DFT results

orthorhombic CdCa2Sb2 in No. 62, temperature: 900, bands: hse06, doping: 19
functional: Boltzmann transport at a constant relaxation time (r2SCAN's bands fitted to HSE06's, with spin-orbit coupling)
thermopower at n = 10¹⁹ cm⁻³ and T = 900 K within the constant scattering time approximation: -310 μV K⁻¹
transport effective mass at an electron density of 10¹⁹ cm⁻³ and 900 K: 0.35 m_0
Nv*K* (n-type, 10¹⁹ cm⁻³, 900 K): 1.8
n-type PF_max (900 K, τ = 10 fs): 21.2 μW/(cm K²)
maximum n-type power factor along the best axis at 900 K (τ = 10 fs): 50.1 μW/(cm K²)
n-type power factor anisotropy at 900 K (best-axis peak over worst-axis value at the same doping): 12.3